Compound	Space group	System	Method	Remark	Result	measured
rhombohedral Fe7Nb3Ta3	R3m, No. 160	-	SevenNet-l3i5 (machine-learned potential)	-	formation energy per atom -0.21 eV per atom	-
SnC	P63mc	neutral C vacancy (site 2 of 3), 36-atom cell	PBEsol	-	avg. 1NN radial relaxation around the defect (+ outward, − inward) -0.097 angstrom; largest host-atom relaxation distance 0.100 angstrom	-
monoclinic InScN2(100) surface	C2/m, No. 12	film thickness 13.6 Å	PBE	doubtful: it includes the strain energy of another functional's geometry	E_surf 0.74 J/m2	-
monoclinic MoTaSe4	Cm, No. 8	2D slab, N = 2 layers	LDA	-	WF 5.70 eV	-
Sn2MoWO10	Pm	-	PET-OMAD-S (machine-learned potential)	-	bulk modulus B 28 GPa	-
hafnium diselenide	-	2D slab	PBEsol	-	computed band gap 0.58 eV	-
antiferrodistortive STO	-	-	PBEsol	-	formation energy per atom -3.24 eV per atom	SrTiO3 (Pm-3m): formation enthalpy -398.9 kcal/mol, or -3.46 eV/atom
monoclinic Bi3SbTe6	Cm, No. 8	2D slab, 1L nanosheet	PBE+D3(BJ)	-	ionization potential 5.18 eV	-
Mg14MoGa	Amm2	neutral H interstitial, 32-atom cell, from the pure elements	PBEsol	-	formation enthalpy -0.49 eV	-
hexagonal molybdenum mononitride	P63/mmc, No. 194	V_N^× defect, 32-atom supercell	PBEsol	-	D(E) averaged from about 0.4 eV below to about 0.4 eV above E_F 0.427 states/eV per atom	-
Nb2CSn MAX phase	-	N_C defect, 12.5% N doping	r2SCAN	-	D(E) averaged from about 0.4 eV below to about 0.4 eV above E_F 0.466 states/eV per atom	-
trigonal Ge2InSbTe5	P3m1, No. 156	V_Ge^× defect (site 2 of 2), pure-element reservoirs, 36-atom supercell	MACE-MPA-0 (machine-learned potential)	doubtful: it includes the strain energy of another functional's geometry	formation enthalpy 0.78 eV	-